Calculated properties

DFT-HSE06 run on interstitial H near the interface of Al2O3 on In0.5Ga0.5As(110), 0.3 Å into the amorphous Al2O3 from interface 2, the lower (110) face of In0.5Ga0.5As against Al2O3, bonded to 1 As at charge +1, bonded to 1 As at charge -1 (remark: one site in one model; shallow levels aren't counted) finished: sole stable charge state within the In0.5Ga0.5As band gap = 1 e